AgBiMo2O8 (space group I-4) by r2SCAN => vibrational frequency with the highest IR intensity 726 cm^-1, I$_{IR}$ of the strongest band 4388 km/mol, sum of infrared (IR) band intensities 13382 km/mol, highest LO frequency of the IR-active modes 878 cm^-1
ilmenite-type TiSnO$_3$ (space group R$\bar{3}$, #148) by r2SCAN+rVV10 and r2SCAN => vibrational frequency with the highest IR intensity 261 cm^-1, I$_{IR}$ of the strongest band 2615 km/mol, sum of infrared (IR) band intensities 7701 km/mol, highest LO frequency of the IR-active modes 741 cm^-1
trigonal Ba$_3$Fe$_3$NbSi$_2$O$_{14}$ (space group P321, #150) by r2SCAN+U and HSE06 => vibrational frequency with the highest IR intensity 531 cm^-1, I$_{IR}$ of the strongest band 3703 km/mol, sum of infrared (IR) band intensities 22025 km/mol, highest LO frequency of the IR-active modes 1014 cm^-1
orthorhombic ZnBeSe$_2$ (space group Pmn2$_1$, #31) by r2SCAN => vibrational frequency with the highest IR intensity 429 cm^-1, I$_{IR}$ of the strongest band 392 km/mol, sum of infrared (IR) band intensities 1401 km/mol, highest LO frequency of the IR-active modes 538 cm^-1
rhombohedral Rb$_2$Sn(IO$_3$)$_6$ (space group R$\bar{3}$, #148) by r2SCAN => vibrational frequency with the highest IR intensity 697 cm^-1, I$_{IR}$ of the strongest band 6347 km/mol, sum of infrared (IR) band intensities 16974 km/mol, highest LO frequency of the IR-active modes 834 cm^-1
monoclinic AgPSe$_3$F$_6$ (space group C2/m, #12) by r2SCAN+rVV10 and r2SCAN => vibrational frequency with the highest IR intensity 806 cm^-1, I$_{IR}$ of the strongest band 1053 km/mol, sum of infrared (IR) band intensities 3488 km/mol, highest LO frequency of the IR-active modes 868 cm^-1
monoclinic CaGaSbO$_5$ (space group C2/c, #15) by r2SCAN => vibrational frequency with the highest IR intensity 710 cm^-1, I$_{IR}$ of the strongest band 852 km/mol, sum of infrared (IR) band intensities 5374 km/mol, highest LO frequency of the IR-active modes 815 cm^-1
trigonal RhSi$_2$O(PO$_4$)$_3$ (space group P321, #150) by r2SCAN => vibrational frequency with the highest IR intensity 1042 cm^-1, I$_{IR}$ of the strongest band 4247 km/mol, sum of infrared (IR) band intensities 17660 km/mol, highest LO frequency of the IR-active modes 1289 cm^-1
orthorhombic BaSb$_2$Xe$_5$F$_{22}$ (space group Fmmm, #69) by r2SCAN => vibrational frequency with the highest IR intensity 526 cm^-1, I$_{IR}$ of the strongest band 758 km/mol, sum of infrared (IR) band intensities 5770 km/mol, highest LO frequency of the IR-active modes 674 cm^-1
monoclinic SrAgZnF$_6$ (space group C2/c, #15) by r2SCAN and HSE06 => vibrational frequency with the highest IR intensity 379 cm^-1, I$_{IR}$ of the strongest band 448 km/mol, sum of infrared (IR) band intensities 1899 km/mol, highest LO frequency of the IR-active modes 497 cm^-1
triclinic MgGe$_2$O$_5$ (space group P$\bar{1}$, #2) by r2SCAN => vibrational frequency with the highest IR intensity 451 cm^-1, I$_{IR}$ of the strongest band 646 km/mol, sum of infrared (IR) band intensities 5609 km/mol, highest LO frequency of the IR-active modes 873 cm^-1
tetragonal BaLaF$_5$ (space group P4/mmm, #123) by r2SCAN => vibrational frequency with the highest IR intensity 175 cm^-1, I$_{IR}$ of the strongest band 623 km/mol, sum of infrared (IR) band intensities 1978 km/mol, highest LO frequency of the IR-active modes 425 cm^-1
monoclinic SrCrSeO$_6$ (space group C2, #5) by r2SCAN and HSE06 => vibrational frequency with the highest IR intensity 432 cm^-1, I$_{IR}$ of the strongest band 1270 km/mol, sum of infrared (IR) band intensities 6581 km/mol, highest LO frequency of the IR-active modes 769 cm^-1
SrSbAsO6 (space group P312) by r2SCAN => vibrational frequency with the highest IR intensity 523 cm^-1, I$_{IR}$ of the strongest band 2235 km/mol, sum of infrared (IR) band intensities 5552 km/mol, highest LO frequency of the IR-active modes 728 cm^-1
C16H8Cl2N6NiO4 (space group P-1) by r2SCAN+rVV10 and HSE06 => vibrational frequency with the highest IR intensity 3428 cm^-1, I$_{IR}$ of the strongest band 3581 km/mol, sum of infrared (IR) band intensities 11802 km/mol, highest LO frequency of the IR-active modes 3446 cm^-1
monoclinic BaLaAgO$_3$ (space group P2$_1$/m, #11) by r2SCAN => vibrational frequency with the highest IR intensity 181 cm^-1, I$_{IR}$ of the strongest band 873 km/mol, sum of infrared (IR) band intensities 3844 km/mol, highest LO frequency of the IR-active modes 601 cm^-1